Calculated properties

* NbIr4Zn3 (P4/mmm): DFT (r2SCAN) bulk modulus K 246 GPa
* Ca3Ni8Cu (R-3m): DFT (r2SCAN) volume scaling exponent of the magnetic moment 1.56, bulk modulus 111 GPa
* cubic Pt₃Ce (Pm3̄m): DFT (r2SCAN) intraband plasma frequency 0.83 eV, √⟨v_F²⟩ 0.98 ×10⁵ m/s, ρ_0λ product 86.5 ×10⁻¹⁶ Ω m²
* orthorhombic Mn₁₂Gd (Imm2): DFT (r2SCAN) modulus of elasticity in shear 60.0 GPa, modulus of elasticity 138 GPa, Poisson's coefficient ν 0.15, ρ_calc 6.49 g/cm^3, bulk modulus 65.8 GPa, elastic anisotropy (universal index) 0.33
* triclinic AgGeF₆ (P1̄): DFT (r2SCAN) maximum spin moment within an atomic sphere 0.62 μB
* monoclinic PdAg₂BaF₆ (C2/m): DFT (r2SCAN) VB1–VB2 splitting 0.43 eV
* CsCl-type CdLa: DFT (r2SCAN) enthalpy of formation -0.37 eV/atom
* YMg4Zn2 (P42/mnm): DFT (r2SCAN) yttrium 4d density of states at the Fermi energy per eV per yttrium atom 1.22, zinc 3d density of states at the Fermi energy per eV per zinc atom 0.005
* monoclinic AgGeSbO₅ (C2/c): DFT (r2SCAN) single-crystal elastic constant C44 20.0 GPa, single-crystal elastic constant C55 88.1 GPa, single-crystal elastic constant C66 48.4 GPa, single-crystal elastic constant C15 36.2 GPa, single-crystal elastic constant C25 18.4 GPa, single-crystal elastic constant C35 -17.6 GPa
* monoclinic InPtMg₃ (C2/m): DFT (r2SCAN) number of electrons in occupied 5d states per Pt atom 9.4, Pt 5d-band center vs. E_F (occupied states) -3.43 eV, number of electrons in occupied 5s states per In atom 1.5, In 5s-band center vs. E_F (occupied states) -5.99 eV, number of electrons in occupied 5p states per In atom 3.3, In 5p-band center vs. E_F (occupied states) -2.61 eV
* tetragonal SnPdSrGe₂ (I4mm): DFT (r2SCAN) bulk modulus K 74 GPa
* Y2Ir3CuGa4 (P-4m2): DFT (r2SCAN) spectral width of the indefinite-permittivity range 0.00 eV, ⟨ε_2^inter⟩ (800–2500 nm) 42
* tetragonal InPt₄Ca₂Sb₃ (P4̄m2): DFT (r2SCAN) enthalpy of formation -0.80 eV/atom
* triclinic Pt₂Pd₆V₃ (P1̄): DFT (r2SCAN) vanadium 3d density of states at the Fermi energy per eV per vanadium atom 1.51, palladium 4d density of states at the Fermi energy per eV per palladium atom 0.46, platinum 5d density of states at the Fermi energy per eV per platinum atom 0.47
* rhombohedral Cd₄HgTe₅ (R3m): r²SCAN+rVV10 single-crystal elastic constant C11 65.0 GPa, single-crystal elastic constant C12 33.8 GPa, single-crystal elastic constant C13 29.8 GPa, single-crystal elastic constant C33 68.5 GPa, single-crystal elastic constant C44 11.7 GPa, single-crystal elastic constant C14 -5.5 GPa
* tetragonal CuCe₂KS₅ (I4/mcm): DFT (r2SCAN) density of states effective mass for electrons 12 m₀, effective DOS N_c (T = 300 K) 1e+21 per cm³, energy separation to the next conduction band 0.00 eV, effective hole mass 1.1 m₀, effective hole mass for density of states calculations 2.3 m₀, N_v at 300 K 9e+19 per cm³